Computed values

CHGNet 0.3.0 (machine-learned potential) gives trigonal K3Cl2Br (P-3m1) (-1% (0001) biaxial strain) a lowest q = 0 optical phonon frequency ν_opt (minus sign if imaginary) of 58.16 1/cm.